First-principles data

transition-state theory on r2SCAN+rVV10 (no better than guessing on published processes) gives the initial uptake of (ethylcyclopentadienyl)(pyrrolyl)ruthenium with no inhibitor on natively oxidized Cu (modeled by Cu2O(100), 5.6 μ-OH/nm²) vs amorphous SiO2 (4.1 OH/nm²) (under 10 Pa of precursor) (remark: this method missed its lab check on sticking probabilities; first steps on ideal surfaces, not a film's selectivity; one patch of a glass that a learned potential made; the slab has a lower form; this approach missed its lab check on selectivity; uptake on SiO2 is rough; uptake on oxidised Cu may be too high) a lg of the uptake rate on surface-oxidised Cu relative to that on SiO2, at 250 °C of -0.9 and a lg of the uptake rate on surface-oxidised Cu relative to that on SiO2, at 350 °C of -1.6.